DFT results

According to PBEsol, GeMg₂O₄ (No. 122) has a formation energy per atom of -2.38 eV per atom.
At the PET-MAD-S 1.6 (machine-learned potential) level, Au₂PRbSe₄ (No. 23) shows a formation energy per atom of -0.45 eV per atom.
At the PBEsol level, Cr₃Te₄ (No. 148) shows a formation energy per atom of -0.17 eV per atom.
At the r2SCAN level, Ba2Ca2Au4BiSb3 (Cm) (remark: doubtful: it includes the strain energy of another functional's geometry) shows a formation energy per atom of -0.96 eV per atom.
At the HSE06 level, CaPb2S3 (I4/mmm) shows a formation energy per atom of -1.12 eV per atom.
At the r2SCAN+rVV10 level, Co₂Ni₆Pd (No. 12) (remark: doubtful: it includes the strain energy of another functional's geometry) shows a formation energy per atom of 0.03 eV per atom.
According to PBEsol, AlCu₇ (No. 139) has a formation energy per atom of -0.10 eV per atom.
At the optPBE-vdW level, NbSn₄ (No. 121) (remark: doubtful: it includes the strain energy of another functional's geometry) shows a formation energy per atom of 0.08 eV per atom.